Simulation summary

crystal; symmetry; functional; result
triclinic Ag5 Ba2 Y2 Zn3; No. 1; DFT-PBEsol; "density of states within about 0.4 eV of the Fermi level 0.668 states/eV per atom; shear modulus (Hill average) 16.05 GPa; Young's modulus (Hill average) 43.27 GPa; highest zone-centre vibration of the computed cell 169.3 cm⁻¹; energy of mixing from BaYZn4 and BaYAg4 in the Immm structure -17.01 meV/atom; Poisson's ratio (Hill average) 0.348"
orthorhombic Mn2 P2 Sr1; No. 69; DFT-PBEsol; "density of states within about 0.4 eV of the Fermi level 0.709 states/eV per atom; spin polarisation near the Fermi level -33.13 %; highest zone-centre vibration of the computed cell 402.6 cm⁻¹; largest spin moment on one atom 1.384 μB"